## In3Al2N3As2 (R3m)
r²SCAN results
formation enthalpy: -0.22 eV/atom

## TaZnAl2 (I-4m2)
GGA-PBEsol results
V/N: 15.3 Å³/atom

## Ca3NP (P63/mmc)
GGA-PBEsol results
formation enthalpy: -1.00 eV/atom

## Ag-Sn compound Ag5Sn (C2)
PET-OMAD-S (machine-learned potential) results
formation enthalpy: -0.03 eV/atom

## Tl2SeSO5 (P1)
DD-r²SCANH results
computed lowest direct band-gap energy E_dir: 5.911 eV

## Ti2N (R-3m), on the lattice of Mo2N
HSE results
computed electronic band gap: 0.00 eV

## SrYCuS3 (Cmcm)
HSEsol results
computed lowest direct band-gap energy E_dir: 2.418 eV

## WZ GaAs, +3% biaxial strain in the (11-20) plane, other dimensions held
Tersoff (force field) results
ΔE vs. the undeformed cell: 20.62 meV/atom
mean in-plane normal stress in the tension-positive convention: 4.569 GPa

## SrSc2HfO6 (P-3m1)
GGA-PBEsol results
a: 3.581 angstrom
cell parameter along the c axis: 12.04 angstrom
calculated density: 5.614 g/cc
mean nearest-neighbor separation: 2.065 angstrom

## V-Pd compound VPd5 (Cmmm)
WC results
V/N: 14.2 Å³/atom

## hafnium tungsten carbide HfW2C2 (R-3m)
r²SCAN results
formation enthalpy: -0.45 eV/atom

## AlSn3Cu2 (Fmm2)
GGA-PBEsol results
V/N: 18.8 Å³/atom